Computed values

- CdO (space group Pm-3m): TPSS (remark: doubtful: it includes the strain energy of another functional's geometry) relative energy vs. the wurtzite polymorph 286.0 meV per atom
- rock-salt GaN (space group Fm-3m): PBEsol relative energy vs. the wurtzite polymorph 429.8 meV per atom